Simulation summary

interstitial oxygen close to the interface of SiO2 with the (11-20) face of 4H-SiC, 1.4 Å into the 4H-SiC from interface 1, bonded to 2 Si at charge +2, bonded to 3 Si at charge -2 / DFT (r2SCAN) (remark: one site in one model; includes a wider rearrangement of the stack; its rebonding leaves an atom further out short of a bond; the defect moves or rebonds away from this site; the same calculation in HSE06 missed its lab check) / thermodynamic transition level ε(+1/0) relative to the 4H-SiC valence band maximum 0.64 eV